Computed values

We ran DFT (r2SCAN) on In$_3$Nb$_{13}$ (Amm2) and found that its incompressibility is 157 GPa.